PBEsol+D3(BJ) run on In5GaN6 (P2), neutral H interstitial, 24-atom cell, from the pure elements (remark: doubtful: it includes the strain energy of another functional's geometry) finished: ΔE_f = 0.64 eV
HSE06 run on MgZn4Se4Te (Cm), neutral Se vacancy (site 4 of 4), 30-atom cell, from the pure elements (remark: doubtful: it includes the strain energy of another functional's geometry) finished: ΔE_f = 3.89 eV
PBEsol run on Cs2HgF5 (P4/mmm), neutral F vacancy (5-fold site), 32-atom cell, from the pure elements finished: ΔE_f = 1.09 eV
PBEsol run on Mg6ZnAl (P3m1), neutral Mg-on-Zn antisite, 72-atom cell, from the pure elements finished: ΔE_f = 0.22 eV